DFT results

high-temperature GeS₂ | r2SCAN+rVV10 | shortest Ge–S bond length 2.21 Å
orthorhombic Tl₂AgBr₂Cl (Cmc2₁) | r2SCAN+rVV10 | shortest Ag–Cl bond length 2.60 Å | shortest Ag–Br bond length 2.74 Å | shortest Tl–Cl bond length 2.98 Å
Ba2RhIr (R3m) | r2SCAN+rVV10 | shortest Rh–Ir bond length 2.53 Å | shortest Ba–Ir bond length 3.28 Å | shortest Ba–Rh bond length 3.28 Å
tetragonal Sr₂ScO₃I (P4/nmm) | r2SCAN+rVV10 | shortest Sc–O bond length 1.96 Å | shortest Sr–O bond length 2.39 Å | shortest Sr–I bond length 3.34 Å
L12 ScIr₃ (Pm3̄m) | r²SCAN | shortest Sc–Ir bond length 2.77 Å
monoclinic C₆H₅Ag₂BrO₅S (P2₁/c) | r2SCAN+rVV10 | shortest Ag–O bond length 2.19 Å | shortest Ag–C bond length 2.42 Å
CsOsP (P4/nmm) | r2SCAN+rVV10 | shortest Os–P bond length 2.34 Å | shortest Cs–P bond length 3.51 Å
cavoite (CaV₃O₇) | r2SCAN+U | shortest V–O bond length 1.62 Å | shortest Ca–O bond length 2.31 Å